Computed values

* Sn4PbSi3 [Pmm2]: PET-OMat-S (machine-learned potential) mean atomic volume 30.6 Å³ per atom